{"compound": "reaction H₂* → 2 H* on Si-terminated NiSi₂(111)", "method": "r2SCAN+rVV10//rev-vdW-DF2", "remark": "not checked against measurements", "reaction energy at infinite separation of the adsorbed species [eV]": -0.79}
{"compound": "zircon-type HfO₄Si", "system": "Si vacancy, charge 0, spin 1, about C1 symmetry, nucleus: Hf with 8 O at 2.01 to 2.39 Å, 3.32 Å from the atom with the most spin", "method": "r2SCAN on HSE06 geometries", "remark": "a lower, rearranged state exists; the state is in doubt", "integrated spin magnetization in the atom's Voronoi volume [electrons]": 0.009}
{"compound": "surface-bound B2 on IrSi (011) in the b < a < c axis setting, Si-terminated", "method": "RPBE//rev-vdW-DF2", "remark": "the same calculation in rev-vdW-DF2 missed its lab check", "ΔE_form (ref. BH₃(g) and H₂(g)) [eV]": -0.85}
{"compound": "HfAl", "space_group": "Cmcm", "system": "randomly placed Al vacancies, 6.2 per 100 lattice sites, or 12% of the Al sites", "method": "r2SCAN on PBEsol geometries", "estimated relative weight of Hf states in the Fermi-level PDOS [%]": 93, "estimated relative weight of Al states in the Fermi-level PDOS [%]": 7}
{"compound": "gas-phase dissociative electron attachment e⁻ + GaMe(PH3) → Ga(PH3)⁻ + CH3", "method": "PBE0-D3(BJ)//ωB97X-D3(BJ)", "remark": "not checked against measurements", "reaction threshold energy from thermochemistry at 0 K [eV]": 2.03}
{"compound": "gaseous VFCl3", "method": "PBE0-D3(BJ)", "dipole moment μ [D]": 0.35, "highest occupied molecular orbital eigenvalue, ε_HOMO [eV]": -8.22, "theoretical HOMO-LUMO separation [eV]": 3.45, "E_ZPE [kJ/mol]": 17.0, "S°_298 [J/(mol K)]": 367, "harmonic frequency of the strongest IR band [cm⁻¹]": 781}
{"compound": "a 3-atom Ti cluster on TiN(111), with a full layer of F in the places of the next N", "system": "lowest form found, including any reaction with the surface", "method": "RPBE", "remark": "the same calculation in r2SCAN+rVV10 missed its lab check; it reacts with the surface, and a lower structure may well be missing; an idealized termination", "binding energy per atom relative to isolated adatoms (positive = bound) [eV]": 0.91, "formation energy per atom with respect to bulk metal [eV]": 0.82, "E_b/n relative to isolated gas-phase atoms (positive = bound) [eV]": 3.99}
{"compound": "InGaZnO4 (R3m) with W on 11.1% of the In sites (1.4×10²¹ cm⁻³)", "system": "crystal with Ga and Zn in separate layers, periodic array of neutral dopants, at the undoped r2SCAN lattice, site symmetry m, no spin-orbit coupling", "method": "HSE06 on r2SCAN geometries", "remark": "not checked against measurements; dopant states pin the Fermi level, so the carrier count is an estimate", "Fermi energy measured from the bottom of the conduction band [eV]": 0.503}
{"compound": "first intermediate in the aqueous cleavage of the B-O bond of B(OH)F-OSi(OH)3 (a cluster model of borosilicate glass) by H3PO4", "system": "3 further explicit waters, etchant at 1 mol/L, associative path; at this point: adduct", "method": "ωB97M-V/SMD//B3LYP-D4", "Wiberg bond index of the B–O bond to the leaving group": 0.83, "intrinsic atomic orbital (IAO) charge on the B center [e]": 0.96, "IAO charge on the leaving O [e]": -0.90}
{"compound": "a single Cu adatom on bare β-Si3N4(0001)", "method": "HSE06+D3(BJ)//r2SCAN+rVV10", "remark": "the same calculation in r2SCAN+rVV10 missed its lab check on metal adatoms; the surface is metastable, as it has a lower form", "adsorption energy relative to the free atom (negative = bound) [eV]": -3.214}
{"compound": "Hf", "space_group": "P6₃/mmc", "system": "γ-line for a rigid shift of 1/3[-12-10] on the (10-10) plane, under 2% tensile biaxial strain in the plane", "method": "RPBE on r2SCAN geometries", "remark": "not checked against measurements", "γ_us (normal relaxation only) [mJ/m²]": 466}
{"compound": "Si(100)-(2×1), with one H on each dimer atom", "system": "surface Si atom (bonded to H and 2 Si, and to O of the adsorbate; 0.1 Å above the adsorbate-free surface's top heavy atom) beside reacted EtCOOH (inserted into a surface Si-Si bond), coverage 0.85 per nm²", "method": "r2SCAN ΔSCF on r2SCAN+rVV10 geometries", "remark": "other products may be lower", "Si 2p3/2 core-level binding energy (CLBE, from the surface's pre-adsorption vacuum level, aligned to one measured peak) [eV]": 105.00, "Si 2p3/2 core-level shift with respect to the substrate line [eV]": 1.15, "initial-state contribution to the Si 2p3/2 core-level shift relative to the substrate peak [eV]": 0.52, "final-state (screening) contribution to the Si 2p3/2 binding energy shift from the substrate line [eV]": 0.63}